DFT results

Formula; System; Method; Remark; Vacuum level shift ΔE_vac on coating, excluding band bending [eV]
hydroxylated rutile SnO2(110), with 4.7 terminal OH and 4.7 bridging OH per nm²; ordered monolayer of the silanetriol C8H20O3Si (O-H* + R-Si(OH)3 → O-Si(OH)2R* + H2O, R = octyl), molecular coverage 3.11 nm⁻², 2 per periodic cell; rev-vdW-DF2; "this kind of calculation missed its lab check; sensitive to the slab's thickness; such changes were mostly too negative; the silanes aren't cross-linked"; 0.21